Computed values

r2SCAN+U gives Li2NiW2O8 (P-1) (at 300 K) an a-axis lattice thermal conductivity of a single 100 nm grain of 4.3 W/(m K), a lattice contribution to the thermal conductivity along b within one grain of size 100 nm of 3.9 W/(m K) and a lattice thermal conductivity κ_L of an individual 100 nm crystallite along the c axis of 3.9 W/(m K).
r²SCAN gives X1-Er2SiO5 (300 K) an a-axis lattice thermal conductivity of a single 100 nm grain of 1.8 W/(m K), a lattice contribution to the thermal conductivity along b within one grain of size 100 nm of 2.4 W/(m K) and a lattice thermal conductivity κ_L of an individual 100 nm crystallite along the c axis of 2.5 W/(m K).